Task: estimate the HISS+SOC result for CsHS2O7 (space group P-1).
Answer: calculated direct band gap 8.473 eV

Task: estimate the r²SCAN result for Pt8Ag (100) (space group I4/mmm) (20.2 Å film).
Answer: work function 5.5 eV

Q: What does r²SCAN give for a neutral Te vacancy in a sheet of SiBiTe3 (30-atom cell)?
A: The thickness between the outermost atoms is 4.092 Å, the average displacement of first-nearest-neighbor atoms away from the defect site is -0.434 Å and the maximum atomic displacement in the host lattice is 0.442 Å.

Task: estimate the optB88-vdW result for HfAgCuIn (110) (space group F-43m) (9.2 Å film).
Answer: calculated bandgap energy 0.0 eV

Q: What does PBEsol+DMFT give for a chlorine dopant on a fluorine site (Cl_F) in cubic potassium trifluorocuprate(II) (8.33% Cl)?
A: The max. long-lived d moment (PM state) is 0.961 μ_B and the largest instantaneous d-shell magnetic moment is 0.983 μ_B.

Q: What does TASK give for BaLa2Co (10-10) (space group P-3m1) (10.5 Å film)?
A: The DOS within ~0.2 eV of EF is 0.975 states/eV per atom.

Q: What does LDA give for Si substituting for As in B4PAsSb2 (space group Pmm2) (1 in 8) (remark: doubtful: it includes the strain energy of another functional's geometry)?
A: The energy of substitution is 0.2 eV.

Q: What does HISS give for a (100) slab of CaInN (about 11 Å thick (on the ordered crystal's own axes), with Hg for the outermost In)?
A: The work function is 3.7 eV.

Q: What does r²SCAN give for a neutral Pt vacancy (next to 3 La and 6 Sn) in LaPtSn (space group P31m) (27-atom cell)?
A: The DOS within ~0.4 eV of EF is 0.415 states/eV per atom.

Task: estimate the WC result for Ga3Al2PAs4 (010) (space group Cm) (8.0 Å film).
Answer: E_vac − E_VBM 5.1 eV

Task: estimate the HISS result for neutral boron in an interstitial position (B_i) in Au3In4 (space group C2/m) (28-atom cell).
Answer: DOS within ~0.4 eV of EF 0.289 states/eV per atom

Q: What does GGA-PBEsol give for a (110) slab of MnNi3Ga (about 8 Å thick (on the ordered crystal's own axes), with Au for the outermost Ni)?
A: The DOS within ~0.2 eV of EF is 0.680 states/eV per atom, the spin polarization near the Fermi level is -8.69 % and the maximum local spin moment is 3.496 μ_B.

Q: What does GGA-PBEsol give for a neutral gold vacancy (V_Au) (next to 4 Bi, 3 In and 1 Sb) in Au4In4Bi3Sb (space group Cm) (36-atom cell)?
A: The DOS within ~0.4 eV of EF is 0.436 states/eV per atom.

Q: What does optB88-vdW give for a (001) slab of Mg2Zr2Zn (about 10 Å thick (on the ordered crystal's own axes), with Cd for the outermost Mg)?
A: The work function is 3.9 eV.

Task: estimate the GGA-PBEsol result for an aluminum dopant on an arsenic site (Al_As) in a sheet of SnAsTe3 (1 in 7).
Answer: energy of substitution -1.0 eV

Task: estimate the r²SCAN result for a neutral arsenic vacancy (V_As) in Hf6GeAs2 (space group P31m) (27-atom cell).
Answer: DOS within ~0.4 eV of EF 0.484 states/eV per atom

Q: What does GGA-PBEsol give for Ru2Al3 (110) (space group I4/mmm) (4.3 Å film)?
A: The work function is 4.7 eV.

Q: What does vdW-DF2 give for CuGeAsSe (11-20) (space group R3m) (5.9 Å film) (remark: doubtful)?
A: The DOS within ~0.2 eV of EF is 0.479 states/eV per atom.

Task: estimate the SCAN result for BaPbAl4O8 (space group Pm) (remark: doubtful: it includes the strain energy of another functional's geometry).
Answer: BaAl2O4–PbAl2O4 mixing energy (Ama2 endmembers as reference) 4.266 meV atom⁻¹

Task: estimate the GGA-PBEsol result for the (010) surface of HfZr3S6 (space group C2/m) (5.3 Å film).
Answer: surface formation energy 0.7 J/m^2

Task: estimate the LDA result for the (110) surface of Y3CoTe (space group P21/m) (6.9 Å film) (remark: doubtful: it includes the strain energy of another functional's geometry).
Answer: surface formation energy 1.3 J/m^2

Q: What does HSE give for Ti3Ni2AgAl15 (space group Cm)?
A: The atomic volume is 16 A^3/atom.

Task: estimate the HSE result for the (101) surface of WNi3Zn2 (space group P4/mmm) (10.3 Å film).
Answer: DOS within ~0.2 eV of EF 0.400 states/eV per atom

Task: estimate the r²SCAN result for Pd8InAl2 (100) (space group C2/m) (19.3 Å film).
Answer: work function 4.5 eV